Simulation summary

According to GFN1-xTB (tight binding), Si₂GeN₄ (P2₁/m) has an average electron effective mass of 0.98 m_e.
At the GGA-PBEsol level, alpha-alumina (-1.2% (0001) biaxial strain) shows an average electron effective mass of 0.38 m_e.